Computed values

When LiSc₃Al₂ [P-3m1, no. 164] is calculated with DFT-r2SCAN, the G-modulus is 43 GPa and the elastic modulus is 105 GPa.
We ran r2SCAN+U+rVV10 on KMnO₂ [Pmmn, no. 59] and found that its average volume per atom is 13.0 Å3/atom.
We ran DFT-r2SCAN on Pb₂CrTaO₆ [Fm-3m, no. 225] and found that its average volume per atom is 12.5 Å3/atom.
When NbAl₅ [P4/nmm, no. 129] is calculated with DFT-r2SCAN, the density ρ is 3.96 g cm⁻³, the energy of cohesion is 4.33 eV/atom and the DOS at EF is 0.259 per eV per atom.
We ran r2SCAN+U on Na₂Fe₂MoO₅ [C2, no. 5] and found that its maximum local moment m_max is 4.00 μB, its μ0M is 0.96 T and its FM stabilisation energy against the most favourable competing order is -34 meV per magnetic atom.
We ran DFT-r2SCAN on V2O3 [C2/c] and found that its density ρ is 5.02 g cm⁻³, its energy of cohesion is 6.22 eV/atom and its DOS at EF is 0.37 per eV per atom. Measurements on it find a cohesive energy of 6.1761 eV per atom (monoclinic, 0 K). Measurements on V2O3 (R-3c) find a density of 4.87 g/cm³ (293 K).
When CdNpF₆ [Fm-3m, no. 225] is calculated with DFT-r2SCAN, the maximum local moment m_max is 2.57 μB and the μ0M is 0.00 T.
We ran DFT-HSE06 on NaTlO [P4/nmm, no. 129] and found that its average volume per atom is 20.0 Å3/atom.
We ran r2SCANh on CsAs₃O₄Cl₂ [P1, no. 1] and found that its average volume per atom is 24.5 Å3/atom.
When NaTa₃BS₄ [Pm, no. 6] is calculated with DFT-r2SCAN, the density ρ is 7.08 g cm⁻³, the E_compound − E_competing phases is 9 meV atom⁻¹, the energy of cohesion is 6.01 eV/atom and the DOS at EF is 0.26 per eV per atom.
When Sr₂CrTcO₆ [C2/m, no. 12] is calculated with r2SCAN+U, the net magnetization is 0.10 μB/atom.
When NaBeH₃ [Pna2₁, no. 33] is calculated with DFT-r2SCAN, the average volume per atom is 10.1 Å3/atom.
When Ti4Re3Cu [P4/mmm] is calculated with DFT-r2SCAN, the net magnetization is 0.00 μB/atom.
We ran DFT-r2SCAN on Ge₂SeS₃ [P222₁, no. 17] and found that its formation energy per atom is -0.37 eV/atom.
When Si3O5(OH)2 [C2/c] is calculated with r2SCAN+rVV10, the net magnetization is 0.00 μB/atom.
When hypochlorous acid [Cc, no. 9] is calculated with r2SCAN+D4, the density ρ is 1.51 g cm⁻³ and the E_compound − E_competing phases is 175 meV atom⁻¹.